First-principles data

RPBE-D3//r2SCAN+rVV10 run on Ru(EtCp)2 adsorbed on hydroxylated monoclinic HfO2(001), with 7.6 bridging OH per nm², not dissociated, surface concentration 0.95E14 cm-2 (remark: not checked against measurements) finished: adsorption energy (negative if bound) = -1.10 eV
RPBE//rev-vdW-DF2 run on atomic F adsorbed on Al-terminated γ-TiAl(110) precovered with 21.2 F per nm², supercell area of 1.37 nm² (remark: the same calculation in rev-vdW-DF2 missed its lab check on clean surfaces; the surface itself rearranges; an adsorbed state may be short-lived; the layer has a lower arrangement that the search missed; may include a further rebuilding of the surface; the layer is metastable) finished: adsorption energy (negative if bound) = -5.80 eV
rev-vdW-DF2 run on SiF2I2(ads) on the mixed Ni–Si termination of NiSi(010) (unit cell edges b < a < c) (remark: this method missed its lab check) finished: adsorption energy (negative if bound) = -0.63 eV, formation energy (against HF(g), SiH4(g), HI(g) and H2(g)) = -4.39 eV
RPBE-D3//r2SCAN+rVV10 run on W(NtBu)2(NMe2)2 adsorbed on bare rutile TiO2(110), not dissociated, surface concentration 0.65E14 cm-2 (remark: not checked against measurements; partly dissociated, with a bond stretched by over 18%; depends on the slab's thickness; at best metastable, as a reacted form is lower in r2SCAN+rVV10) finished: adsorption energy (negative if bound) = -1.80 eV